NH2 adsorbed on θ-TaN(0001), with a full layer of NH in the places of the next N, coverage 1.12 per nm², intact
functional: r2SCAN+rVV10
remark: the program warned about an electronic state; an idealized termination; at best metastable, as a reacted form is lower in r2SCAN+rVV10; a bond of the surface opens
d(N_ads–N_surf), shortest: 1.42 angstrom
length of the shortest N-H···N H-bond, measured from the surface H atom to the acceptor: 2.03 angstrom
largest N-H bond length change, adsorbed minus free molecule: -0.006 angstrom